formula & system & method & remark & result \\
\hline
amorphous mixed oxide of indium, gallium and zinc in the atomic proportions 1:3:6 & O atom (neighbours Ga at 1.83 Å (which has 3 O), Zn at 2.04 Å (4 O), Zn at 2.12 Å (4 O), Zn at 2.21 Å (3 O); 2.49 Å from the defect) at an O vacancy (charge 0; the missing O was bonded to 1 Ga and 3 Zn; nearest metals Zn at 1.4 Å, Zn at 1.6 Å, Zn at 2.0 Å, Ga at 2.5 Å and Zn at 2.9 Å), convolved with a 1 eV broadening function, energies calibrated on the observed peak of ZnO & r2SCAN with half a core hole & not checked against measurements; a learned potential made the glass & maximum cross-section σ$_{max}$ of the 1st of 4 O K-edge absorption peaks 1.07 Mb; oxygen K-edge photoabsorption cross section at peak 2 of 4 0.90 Mb; σ$_{abs}$ at the 3rd of 4 O K-edge peaks 0.77 Mb; O K-edge absorption cross section at the 4th of 4 peaks 0.52 Mb \\
one additional H atom incorporated in an amorphous Ta$_{2}$N matrix & most favorable site in a single supercell, 1.90, 2.04 and 2.05 Å from nearby Ta atoms, zero-point energy not included & DFT-r2SCAN & not checked against measurements; a learned potential made the glass & solution energy E$_{s}$ per dissolved atom at the energetically preferred site, from H$_{2}$ gas -0.66 eV \\
gas-phase addition pathway from OsO$_{4}$ + CH$_{4}$ to OsO$_{2}$(CH$_{3}$O)(OH) & - & ωB97X-D3(BJ) & - & entropy of reaction at 298 K and 1 bar -111.2 J/(mol K); ZPE contribution to the enthalpy of reaction 14.6 kJ mol⁻¹ \\
amorphous InGaZnO4 (cooled at 3 K/ps) & O atom (bonded to 2 In and 2 Zn; 3.13 Å from the defect) at an O vacancy holding one H (charge -1; as H on metal; the missing O was bonded to 2 In, 1 Ga and 1 Zn; nearest metals Zn at 1.7 Å, Ga at 1.7 Å, In at 2.0 Å, In at 2.3 Å and Zn at 3.2 Å) & DFT-r2SCAN & not checked against measurements; a learned potential made the glass; it may ionize in a larger cell; metals trap two of the electrons, and in HSE06 such forms are almost never as stable as charge +1; without the cell's charged background, about 0.2 eV higher per unit of positive charge; with the core hole its sign may differ & initial-state contribution to the O 1s binding energy shift from the average over O atoms in the defect-free film -0.72 eV; initial-state O 1s core-level shift (CLS) from the same atom's binding energy in the pristine structure -0.14 eV \\